First-principles data

r2SCAN on HSE06 geometries gives substitutional Ca on the Y site next to substitutional Hf on the Y site in cubic yttrium sesquioxide (charge -1, spin 1/2, on the Y site with 6 O at a mean 2.28 Å and the Y site with 6 O at a mean 2.28 Å, about C1 symmetry, nucleus: Y with 6 O at 2.24 to 2.39 Å, 3.8 Å from the atom with the most spin) a site spin magnetisation (Voronoi-cell integration) of 0.125 electrons.

rev-vdW-DF2 gives the reaction SiH3CH3* → CH3* + SiH3* on Si-terminated Mo3Si(110) precovered with 3.7 PF3 per nm² (1.35 nm² cell) (remark: not checked against measurements; the layer rearranges into a higher form than its reference, and a lower one may exist) a ΔrE for separately adsorbed species of 0.35 eV.

r2SCAN gives a P vacancy near the HfO2/In-terminated InP(001) interface (2.0 Å into the InP from interface 2, the lower cation-terminated (001) face of InP against HfO2, at a site bonded to 4 In) (remark: one site in one model; the same calculation in HSE06 missed its lab check) a +3/+1 CTL relative to the InP VBM of 0.12 eV.

LAK on r2SCAN geometries predicts that an O atom (bonded to 4 In at 2.12 to 2.38 Å) (the lower in coupling of 2 such) in amorphous In-Zn mixed oxide with a molar In-to-Zn ratio of 5:1 (quenched structure 7, no defects) (remark: such values missed their lab check; a learned potential made the glass) has a NQCC C_Q for ¹⁷O of -2.38 MHz.

DD-PBE0 on HSE06 geometries gives substitutional Pt next to substitutional Zn in diamond cubic elemental silicon (charge -1, spin 1/2, about Cs symmetry, nucleus: Si with 3 Si at 2.33 to 2.35 Å and 1 Zn at 2.35 Å, 3.9 Å from the atom with the most spin) (remark: sensitive to the k-mesh; rough, as it's sensitive to the k-mesh; the isotropic part lacks core polarization) an A_iso(²⁹Si) of -51.5 MHz and an axial component b of the ²⁹Si hyperfine tensor (A∥ = a + 2b) of -7.45 MHz.

rev-vdW-DF2 gives the band of the antisymmetric Si-C stretch of CH3 bonded to Si (mixed with the rock of CH3 bonded to Si; one mode per cell) at the reacting site after the step S-H* + SiMe3(NMe2) → S-SiMe3* + HNMe2 on one-third dissociated H2S monolayer on zinc-blende ZnS(110) (one molecule per surface Zn, fragments SH and H) (computational cell 1.2 nm² in area) (remark: the product may have lower forms) a harmonic frequency of 690 cm⁻¹.

HSE06+D3(BJ)//r2SCAN+rVV10 gives Sn_6 on one layer of hexagonal BN (h-BN) (no reaction with the surface) (remark: the same calculation in r2SCAN+rVV10 missed its lab check) an energy of the non-flat (heaped or upright) geometry referenced to the flat-lying geometry of -1.23 eV.

ωB97M-V with measured sublimation enthalpies and rev-vdW-DF2's formation energy of the solid gives the net reaction Mo(C6H6)2(g) + 2SiH2I2(g) = MoSi2(s) + C6H6(g) + 3C2H2(g) + 4HI(g) (remark: this method missed its lab check) a ΔH(298 K) of reaction of 5.17 eV.

PBE0-D3(BJ)//ωB97X-D3(BJ) gives the vapor-phase conversion of RuF5 to Ru(CH3N(CH3)NH)F4 by protonolysis with (CH3)2NNH2 (byproduct HF) (remark: the same calculation in ωB97M-V missed its lab check on transition metals' reaction enthalpies; spin-contaminated; a ground state's spin is unsure) a ΔrH(298 K) of -194.8 kJ/mol.

rev-vdW-DF2 gives monolayer HfSe2 on a polar monolayer of α-In2Se3-type Al2Se3 (1×1 on 1×1 cells, the polar layer strained to fit, the polar layer's dipole towards HfSe2, which lies on its fourfold side) (remark: not checked against measurements; rough, as the gap is nearly or fully closed) a valence band edge Ev relative to the vacuum above the top surface of -5.195 eV and a conduction band minimum relative to the top vacuum level of -5.192 eV.

transition-state theory on HSE06-D3(BJ)//r2SCAN+rVV10 gives the reaction N-H* + SiMe2(OMe)2 → N-SiMe2(OMe)* + MeOH (first ligand exchange) on β-Si3N4(0001) (NH2: 6.0/nm², NH: 6.0/nm²) (simulation box cross-sectional area: 1.50 nm2) (remark: r2SCAN+rVV10 missed its lab check on barriers; a higher saddle may lie on the way) a common logarithm of the rate coefficient in s⁻¹ for reaction from the adsorbed state at T = 100 °C of -3.9, a common logarithm of the rate coefficient in s⁻¹ for reaction from the adsorbed state at T = 200 °C of -0.8, a common logarithm of the rate coefficient in s⁻¹ for reaction from the adsorbed state at T = 300 °C of 1.2 and a common logarithm of the rate coefficient in s⁻¹ for reaction from the adsorbed state at T = 400 °C of 2.6.

transition-state theory on HSE06-D3(BJ)//r2SCAN+rVV10 gives the etch step (*O)2SiF2 + H2O(g) → (*O)SiF2(OH) + *OH (H2O breaking the Si-O back bond; once the site has reacted with 1 HF) on amorphous SiO2 with 1.4 free OH per nm² (at the Si that starts bonded to F at 1.58, F at 1.58, O at 1.59 and O at 1.61 Å, whose 1.61 Å bond breaks, 1.45 nm² cell) (remark: r2SCAN+rVV10 missed its lab check on barriers; one patch of a glass that a learned potential made; one site of one small amorphous model; the surface is metastable, as it has a lower form) a base-10 logarithm of the reaction rate in s⁻¹ per unoccupied site, starting from the gaseous reactant at 1 Torr and 25 °C of -11.9, a base-10 logarithm of the reaction rate in s⁻¹ per unoccupied site, starting from the gaseous reactant at 1 Torr and 250 °C of -6.1, a base-10 logarithm of the reaction rate in s⁻¹ per unoccupied site, starting from the gaseous reactant at 1 Torr and 600 °C of -2.9, a common logarithm of the rate coefficient in s⁻¹ for crossing the barrier from the adsorbed state at 25 °C of -7.3, a common logarithm of the rate coefficient in s⁻¹ for crossing the barrier from the adsorbed state at 250 °C of 1.0 and a common logarithm of the rate coefficient in s⁻¹ for crossing the barrier from the adsorbed state at 600 °C of 5.3.